First-principles data

* exchange reaction RhCl(CO)2(g) + AlH3(g) → RhH(CO)2(g) + AlH2Cl(g): ωB97M-V//ωB97X-D3(BJ) (remark: not checked against measurements) ΔH_r(T = 298 K) -82.6 kJ/mol, free enthalpy of reaction Δ_rG at 100 °C and 1 bar -91.0 kJ/mol, free enthalpy of reaction Δ_rG at 200 °C and 1 bar -93.4 kJ/mol, free enthalpy of reaction Δ_rG at 300 °C and 1 bar -95.9 kJ/mol, free enthalpy of reaction Δ_rG at 400 °C and 1 bar -98.5 kJ/mol
* the Al adatom on Al/Ru-terminated Os2Al3-type Ru2Al3(110), ideal cut: RPBE + transition-state theory with r2SCAN vibrations (remark: the same calculation in r2SCAN missed its lab check on pure metals' adatoms; a lower path may exist; this ideal face wouldn't be stable in equilibrium; uses lower magnetic states in which it wasn't relaxed) log10 of the defect diffusion coefficient in cm²/s at 300 °C perpendicular to [-110] -20.1
* α-Al2O3 (0001) (hydroxylated, bridging OH: 15.3 nm⁻²), F atom (bonded to Mo) of intact adsorbed MoF6, coverage 0.73 per nm²: r2SCAN+rVV10 (remark: a bond of the surface opens) bonded F–Mo distance 1.83 angstrom, vertical offset Δz from the highest non-H atom of the pre-adsorption surface 4.2 angstrom
* amorphous HfO2 with 6.7 OH/nm², reaction O-H* + AlCl3 → O-AlCl2* + HCl (first ligand exchange), 1.19 nm² cell: RPBE//r2SCAN+rVV10 (remark: not checked against measurements; one patch of a glass that a learned potential made) reaction energy after desorption of the gaseous product, relative to the separated reactants -0.80 eV, E(separated products, best site found) − E(separated reactants) -1.24 eV, reaction energy to the adsorbed product state, referenced to the separated reactants, before desorption -0.87 eV, desorption energy E_des (gaseous product) 0.07 eV
* Si-doped t-HfO2 (P42/nmc) at 6.25% of cation sites, with dopants filling successive neighbouring cation planes perpendicular to the polar-phase c axis, stress-free, Hf30Si2O64 cell: DFT-PBEsol (remark: not checked against measurements; the tetragonal cell is distorted, and is tetragonal only on average; the cell is held, and may deform if free) one third of the trace of the optical dielectric tensor 5.04
* gas-phase dissociative electron attachment e⁻ + GeMe3(OPh) → GeMe2(OPh)⁻ + CH3: r2SCAN-D4//ωB97X-D3(BJ) (remark: not checked against measurements) thermodynamic threshold energy at 0 K 1.17 eV
* interstitial H atom in the vicinity of the a-Al2O3/a-InGa3Zn2O8 interface, 0.6 Å into the amorphous InGa3Zn2O8 from interface 1, bonded to 1 O at charge +1, bonded to 1 Ga + 1 Zn at charge -1: DFT-r2SCAN (remark: one site in one model; a metastable level in HSE06; the glass itself may hold the carrier; the H stays a proton, with its electrons on the stack's own atoms; not converged with the cell's size; its depth differs with its charge; the same calculation in HSE06 missed its lab check) ε(0/-1) − E_VBM, a-InGa3Zn2O8 1.40 eV
* H2S adsorbed on Ge(100)-(2×1), with one H on each dimer atom, coverage 0.78 per nm², intact: r2SCAN+rVV10 surface preparation energy (distortion to the adsorption geometry) 0.01 eV, adsorbate preparation energy 0.00 eV, adsorbate-surface interaction energy relative to the deformed fragments -0.23 eV, adsorption energy contribution from nonlocal vdW correlation -0.15 eV, ZPE change on adsorption 0.04 eV, harmonic wavenumber of the highest-frequency adsorbate mode 2680 cm⁻¹